DFT results

With r2SCAN+SOC, we obtain for CdBe$_7$S$_5$Se$_3$ (space group P3m1, no. 156) a formation energy of -1.01 eV per atom.

Calculations on Cs2GeF2Cl4 (space group I4/mmm) (+1% biaxial strain in the (001) plane) with r2SCAN yield a strain normal to the (001) plane of -0.760 %.